We ran r2SCAN on CoNbB amorphous alloy (atomic ratio Co:Nb:B = 68:15:17) (remark: a learned potential made the glass) and found that its density is 8.495 g/cm³, its mean coordination number is 12.1, its average bond distance is 2.494 Å and its formation energy is -0.00205 eV atom⁻¹.